r2SCAN+rVV10 predicts that a free-standing (-201) film of 6 cation layers cut from β (C2/m) Ga2O3 (indexed on a 12.2 × 3.0 × 5.8 Å cell, 2×1 cell, with 4 HF taken up on each face per 45 Å² cell) (remark: not checked against measurements; sensitive to the arrangement of H) has a magnitude of the difference between its faces' vacuum levels of 0.00 eV and a change in ionisation energy from the bare film (from the bulk band edge, mean of both faces) of -1.49 eV. r2SCAN on r2SCAN+rVV10 geometries gives an isolated slab with 5 metal-atom layers built from bulk P42/nmc ZrO₂ in the (101) orientation (3 adsorbed NH₃ per face per 45 Å² surface unit cell, indices based on a 3.6 × 3.6 × 5.2 Å unit cell) (remark: not checked against measurements; it may have no barrier to the lower form; sensitive to the arrangement of H; only metastable) a magnitude of the difference between its faces' vacuum levels of 0.00 eV. PBEsol on r2SCAN+rVV10 geometries gives an isolated slab with 8 metal-atom layers built from bulk P21/c Hf₀.₅Zr₀.₅O₂ in the (1̄01) orientation (Hf/Zr in alternate layers, double-sided adsorption, 3 HCl per side, cell area 35 Å²) (remark: not checked against measurements; sensitive to the arrangement of H) a magnitude of the difference between its faces' vacuum levels of 0.01 eV. r2SCAN on r2SCAN+rVV10 geometries gives a Pca2_1 HfO₂ (100) slab in vacuum (8 cation layers) (c as the polar axis, uptake of 2 H₂O per surface in a 25 Å² cell) (remark: not checked against measurements; sensitive to the arrangement of H) a magnitude of the difference between its faces' vacuum levels of 0.01 eV. r2SCAN+rVV10 predicts that a free-standing α-Al₂O₃(112̄0) slab (corundum, R3̄c) with 6 cation layers (2 adsorbed HCl per face per 36 Å² surface unit cell, indices based on a 4.8 × 4.8 × 13.0 Å unit cell) (remark: not checked against measurements; sensitive to the arrangement of H) has a magnitude of the difference between its faces' vacuum levels of 0.01 eV and a change in ionisation energy from the bare film (from the bulk band edge, mean of both faces) of 0.05 eV. LDA on r2SCAN+rVV10 geometries predicts that a free-standing (112) film of 6 cation layers cut from anatase (I41/amd) TiO2 (with 1 HF taken up on each face per 29 Å² cell) (remark: not checked against measurements; sensitive to the arrangement of H) has a magnitude of the difference between its faces' vacuum levels of 0.01 eV. r2SCAN+rVV10 gives an isolated slab of 6 cation layers cleaved from bulk rutile GeO₂ (P42/mnm) along the (101) plane (2 by 1 cell, each surface having taken up 1 NH₃ for every 46 Å²) (remark: not checked against measurements; sensitive to the arrangement of H) a magnitude of the difference between its faces' vacuum levels of 0.00 eV and a change in ionisation energy from the bare film (from the bulk band edge, mean of both faces) of -1.67 eV. LDA on r2SCAN+rVV10 geometries predicts that a free-standing (100) film of 6 cation layers cut from body-centred tetragonal (P42/mnm) GaN (indexing cell 5.5 × 5.5 × 3.2 Å, surface cell 2×1, HF coverage per face: 2 per 35 Å²) (remark: not checked against measurements; sensitive to the arrangement of H) has a magnitude of the difference between its faces' vacuum levels of 0.00 eV. r2SCAN+rVV10 gives the 6-cation-layer free-standing (101̄0) slab of hexagonal wurtzite ZnO (P63mc) (2 by 1 cell, each surface having taken up 1 H₂O for every 34 Å²) (remark: not checked against measurements; sensitive to the arrangement of H) a magnitude of the difference between its faces' vacuum levels of 0.02 eV and a change in ionisation energy from the bare film (from the bulk band edge, mean of both faces) of -0.35 eV.